Simulation summary

According to r2SCAN+rVV10, an antipolar o-Hf0.5Zr0.5O2 (001) film (Pbca, freestanding, 6 cation layers thick) (indexed on a 10.0 × 5.2 × 5.1 Å cell, Hf and Zr in alternate planes, bare, doped with 1 Ti for Hf per 53 Å² cell, dopants in the second cation layer) (remark: not checked against measurements; includes a lasting rearrangement of the host) has a mean effective coordination number of Ti of 5.6, a mean bond length of Ti of 1.965 Å, a mean Bader charge of Ti of 2.31 e and a mean change in the bond vectors far from the dopants of 0.02 Å.